Calculated properties

Q: What does transition-state theory on optB88-vdW//r²SCAN+rVV10 give for the reaction nPrCOOH → C4H7O2* + H* (by O-H scission, opening one of the surface's Si-O bonds; nPrCOOH = butanoic acid) on methylated a-SiO<sub>2</sub> slab modeling SiOCH, bearing 2.8 Si-CH<sub>3</sub> groups and 1.4 OH groups per nm² (1.45 nm² cell, gas at 10 Pa) (remark: r2SCAN+rVV10 missed its lab check on sticking probabilities; one patch of a glass that a learned potential made; the product can fall back, so it assumes a further step that takes 1 s; the slab may have a lower form; with estimated vibrations)?
A: The log10 of the site-normalised net rate (s⁻¹) at 150 °C, parallel reactions not considered is -14.2, the log10 of the site-normalised net rate (s⁻¹) at 250 °C, parallel reactions not considered is -14.3, the log10 of the site-normalised net rate (s⁻¹) at 350 °C, parallel reactions not considered is -14.4 and the log10 of the site-normalised net rate (s⁻¹) at 450 °C, parallel reactions not considered is -14.4.

Task: estimate the transition-state theory on optB88-vdW//r²SCAN+rVV10 result for the reaction CoCp(CO)2 → Co(C5H5)(CO)* + CO* (CoCp(CO)2 = dicarbonyl(cyclopentadienyl)cobalt) on bare W(110) slab (1.13 nm² cell, gas at 10 Pa) (remark: r2SCAN+rVV10 missed its lab check on sticking probabilities; an upper limit; no saddle was found; the adsorbed molecule has a nearly broken bond).
Answer: log10 of the site-normalised net rate (s⁻¹) at 150 °C, parallel reactions not considered 4.3, log10 of the site-normalised net rate (s⁻¹) at 250 °C, parallel reactions not considered 4.2, log10 of the site-normalised net rate (s⁻¹) at 350 °C, parallel reactions not considered 4.2 and log10 of the site-normalised net rate (s⁻¹) at 450 °C, parallel reactions not considered 4.2

Q: What does transition-state theory on r²SCAN+rVV10 give for the reaction Ru(chd)(CO)3 → C9H7O3Ru* + H* (by C-H scission, on the surface's metal atoms; Ru(chd)(CO)3 = tricarbonyl(1,3-cyclohexadiene)ruthenium) at a full inhibitor layer of butylphosphonic acid (bound by BuPO3H2 → PC4H10O3* + ½ H2; 5.6 per nm²), less one molecule per cell, on clean TiN(100) (1.78 nm² cell, gas at 10 Pa) (remark: not checked against measurements; from a constrained structure, not a true saddle; the final products' energy is unknown; with estimated vibrations)?
A: The log10 of the site-normalised net rate (s⁻¹) at 150 °C, parallel reactions not considered is -36.9, the log10 of the site-normalised net rate (s⁻¹) at 250 °C, parallel reactions not considered is -30.2 and the log10 of the site-normalised net rate (s⁻¹) at 350 °C, parallel reactions not considered is -25.6.

Q: What does transition-state theory on optB88-vdW//r²SCAN+rVV10 give for the reaction RuCpEt(CO)2 → Ru(C5H5)Et(CO)* + CO* (RuCpEt(CO)2 = dicarbonyl(cyclopentadienyl)(ethyl)ruthenium) at a full inhibitor layer of acetic acid (bound by AcOH → C2H3O2* + ½ H2; 7.6 per nm²), less one molecule per cell, on bare Ru(0001) slab (1.57 nm² cell, gas at 10 Pa) (remark: not checked against measurements; a structure isn't fully relaxed; from a constrained structure, not a true saddle; the final products' energy is unknown; with estimated vibrations)?
A: The log10 of the site-normalised net rate (s⁻¹) at 150 °C, parallel reactions not considered is -25.8, the log10 of the site-normalised net rate (s⁻¹) at 250 °C, parallel reactions not considered is -21.4 and the log10 of the site-normalised net rate (s⁻¹) at 350 °C, parallel reactions not considered is -18.4.